gas-phase reaction LaBr → La + Br
functional: a collision-limit estimate on ωB97M(2)//PBE0-D3(BJ)
remark: not checked against measurements; a ground state's spin is unsure; spin-orbit coupling is treated only roughly
upper limit of log10 k∞ (k∞ in s⁻¹) at 200 °C: -33.3
upper limit of log10 k∞ (k∞ in s⁻¹) at 300 °C: -25.0
upper limit of log10 k∞ (k∞ in s⁻¹) at 400 °C: -19.1

unimolecular decomposition of PBr3(g) to PBr2(g) and Br(g)
functional: ωB97M-V//ωB97X-D3(BJ)
remark: not checked against measurements
energy required to break the bond at T = 0 K: 2.53 eV

O abstraction from HCOOH* to give CHOH* and O* on Ru(0001) bearing 1.3 PhEt per nm², 1.59 nm² cell, PhEt: ethylbenzene
functional: RPBE//rev-vdW-DF2
remark: any barrier to entering the layer is left out
apparent activation energy relative to the gas-phase reactant: 0.94 eV

gamma-CuBr [F-43m]
functional: optB88-vdW//rev-vdW-DF2
remark: not checked against measurements
ΔE_f (from solid Cu and Br₂ gas): -0.45 eV/atom

Ar + Ru system (two neutral atoms in free space), lowest electronic state found, relative to the separated-atom limit
functional: scalar-relativistic r²SCAN
remark: not checked against measurements
interatomic potential at 2 Å: 1.973 eV
interatomic potential at 2.2 Å: 1.104 eV
interatomic potential at 2.4 Å: 0.517 eV
interatomic potential at 2.6 Å: 0.246 eV
interatomic potential at 2.8 Å: 0.116 eV
interatomic potential at 3 Å: 0.050 eV

amorphous InGaZnO_x (In/Ga/Zn molar ratio 3/1/1), In atom (bonded to 6 O at 2.10 to 2.44 Å), pristine, quenched model 1
functional: HSE06 on r²SCAN geometries
remark: such values missed their lab check, which had only other elements; a learned potential made the glass
¹¹⁵In nuclear quadrupole coupling constant (C_Q): 125 MHz

layered perovskite Sr3Ti2O7 (Ruddlesden-Popper) with 2 K in place of Sr and 2 Ta in place of Ti for every 2 formula units, lowest arrangement found, stress-free, space group C2, the ideal Ruddlesden-Popper cell's axes a ≤ b
functional: PBEsol on r²SCAN+rVV10 geometries
remark: not checked against measurements
a-axis Born effective charge averaged over the K atoms: 1.11 e
mean Born effective charge Z*_bb of K: 1.11 e
mean cc component of the Born effective charge tensor of K: 1.39 e
a-axis Born effective charge averaged over the Sr atoms: 2.47 e
mean Born effective charge Z*_bb of Sr: 2.47 e
mean cc component of the Born effective charge tensor of Sr: 2.64 e

a 3-atom Cu cluster on bare rutile TiO2(110), unreacted with the surface
functional: PBEsol
remark: the same calculation in r2SCAN+rVV10 missed its lab check; depends on the slab's thickness
energy of the heaped or upright form less the flat-lying form: -0.08 eV

Co adatom on free-standing N-doped monovacancy graphene, with the 3 atoms around the C vacancy replaced by N
functional: RPBE on r²SCAN+rVV10 geometries
remark: not checked against measurements; leaving the opening costs more
trans-sheet penetration energy barrier measured from the as-landed position: 1.78 eV

a free-standing (111) film of 5 cation layers cut from rhombohedral (R3) HfO2, indexed on a 5.1 × 5.1 × 5.1 Å cell, at -1.5% biaxial strain, bare, faces named by its polarization as cut
functional: r²SCAN+rVV10
remark: not checked against measurements
σ_xx of the identically strained bulk (x ∥ 7.03 Å in-plane lattice vector, tensile > 0): -6.24 GPa
in-plane stress σ orthogonal to the 7.03 Å cell vector (bulk reference at the same strain, + tensile, − compressive): -6.24 GPa
in-plane shear stress along the 7.03 Å cell axis (absolute value, bulk reference at the same strain): 0.01 GPa

NH2* → NH* + H* on Mo(110) at a NH precoverage of 7.1 nm⁻², simulation cell of 1.12 nm² in the surface plane
functional: harmonic transition-state theory on RPBE//rev-vdW-DF2
remark: the layer has a lower arrangement that the search missed; the barrier may be too high, as the path starts above the reactants' lowest state; the layer rearranges into a lower form than its reference; the search may have missed a lower arrangement of the layer
log10 of the forward rate constant in s⁻¹ at 200 °C: 8.2
log10 of the forward rate constant in s⁻¹ at 300 °C: 9.0
log10 of the forward rate constant in s⁻¹ at 400 °C: 9.6

a-Al2O3 slab with 7.2 surface OH per nm², H2 adsorbed on a full inhibitor layer of (diethylamino)trimethylsilane (bound by SiMe3(NEt2) + H* → SiC3H9* + C4H11N; 2.7 per nm²), 1.11 nm² supercell, gas pressure 10 Pa
functional: transition-state theory on HSE06-D3(BJ)//r²SCAN+rVV10
remark: r2SCAN+rVV10 missed its lab check on layers' densities and losses; one patch of a glass that a learned potential made; the slab has a lower form
log10(equilibrium coverage) of the molecularly adsorbed species at 250 °C, as a fraction of sites and with reactions neglected: -7.8